DFT results

At the r2SCAN+rVV10 with HSE06 band edges level, a C2/m TiO (201̄)/Fm3̄m SrS (100) Schottky contact (remark: this method failed a lab check: a barrier's change between two metals on one substrate) shows an n-SBH of 0.855 eV and a p-SBH of 2.56 eV.
At the r2SCAN+rVV10 with HSE06 band edges level, a P6₃/mmc Ti₂InN (0001)/R3̄m KLaTe₂ (0001) Schottky contact (remark: this method failed a lab check: a barrier's change between two metals on one substrate) shows an n-SBH of 2.02 eV and a p-SBH of -0.0588 eV.